Within linear response in r²SCAN, Ta2Tc5Ge2 (P3m1) is found to have an electron-phonon coupling λ of 0.25.
Within linear response in PBEsol, Zr7TaN8 (Fm-3m) is found to have an electron-phonon coupling λ of 0.81.
C14 Laves phase ScTc2 (spin-orbit: if heavy) was studied in linear response in r²SCAN, where its electron-phonon coupling λ equals 1.70.
Within linear response in r²SCAN, PdPb3Bi2 (P4/mmm) is found to have an electron-phonon coupling λ of 1.55.
Within linear response in r²SCAN, InTi3N2 (P63/mmc) is found to have an electron-phonon coupling λ of 0.66.
Ba7O6 (P-3m1) (spin-orbit: if heavy) was studied in linear response in r²SCAN, where its electron-phonon coupling λ equals 0.28.
SrGaSn (P3m1) was studied in linear response in PBEsol, where its electron-phonon coupling λ equals 0.92.
Within linear response in r²SCAN, Nb4C3O2 (C2/m) is found to have an electron-phonon coupling λ of 0.58.